Computed values

ordered Hg0.5Cd0.5Se0.5Te0.5 in Fmm2 by GGA-PBEsol => energy relative to the P-4m2 ordering -0.685 meV/atom
Cd4S2SeTe in Pmm2 by PET-MAD-S 1.6+D3(BJ) (machine-learned potential) => energy relative to the P-4m2 ordering -3.104 meV/atom